{"compound": "amorphous InGaZnO₄ quenched at 270 K/ps", "system": "O atom (bonded to 1 In, 1 Ga and 1 Zn; 3.99 Å from the defect) at an O vacancy holding one H (charge -1; as H on metal; the missing O was bonded to 2 In and 1 Ga; nearest metals Ga at 1.6 Å, In at 2.1 Å, In at 2.7 Å, Ga at 3.5 Å and Ga at 3.6 Å)", "method": "r2SCAN", "remark": "such values missed their lab check; a learned potential made the glass; it may ionize in a larger cell; metals trap two of the electrons, and in HSE06 such forms are almost never as stable as charge +1", "¹⁷O quadrupole coupling constant (C_Q) [MHz]": 4.80, "ηQ": 0.62}
{"compound": "a-InGaZnO (In:Ga:Zn = 10:1:1)", "system": "O atom (bonded to 3 In and 1 Zn; 3.43 Å from the defect) at interstitial H (charge -1; as H on metal; nearest metals In at 1.9 Å, In at 1.9 Å, In at 2.4 Å, Zn at 2.7 Å and In at 3.0 Å)", "method": "r2SCAN", "remark": "such values missed their lab check; a learned potential made the glass; usually not the lowest form at this charge", "¹⁷O quadrupole coupling constant (C_Q) [MHz]": 1.28, "ηQ": 0.28}